Computed values

Zr5Sn3O (P63/mcm) by r²SCAN → calculated bandgap 0.0 eV
La4IrP2F2 (R-3m) by r²SCAN → mean atomic volume 24 A^3/atom
CaCuMnO4 (Pmc21) by r²SCAN+U → calculated bandgap 0.5 eV
MnPd5Cd2(001) surface (C2/m) by RPBE (remark: on (001), next to Pd) → dissociative adsorption barrier of gas-phase H2S (RPBE) 0.24 eV, H2S dissociation TS energy (RPBE) 0.24 eV
HgV2O6 (C2/m) by HSE → calculated minimum direct band gap 3.30 eV
Co2Sn13(20-1) surface (P-1), without spin polarization by r²SCAN → surface energy 0.6 J m-2
Ta6Al7(0001) surface (R-3m), slab: large by r²SCAN → adsorption energy E_ads of H at the r2SCAN level -0.65 eV
Tl2Si2O7(130) surface (C2/m) by r²SCAN → surface energy 0.9 J m-2
PbAl2O4 (Ama2) by r²SCAN → modulus of rigidity 41 GPa, Young's modulus E 105 GPa
MnCo2Al4 (R-3m) by r²SCAN → formation energy per atom -0.4 eV atom⁻¹
Ga(OH)2Cl (C2/c) by r²SCAN+rVV10 → depth of the hole polaron level 2.77 eV, hole self-trapping energy 1.00 eV
InAlCl4 (P21/c) by r²SCAN → density 2.62 g/cm³, E_hull (compound itself excluded from the hull) -52 meV atom⁻¹, cohesive energy of the solid 3.44 eV atom⁻¹